Simulation summary

mercury zinc telluride (HgZn2Te3) (I-4m2, No. 119) by vdW-DF-C09 => computed Eg 0.43 eV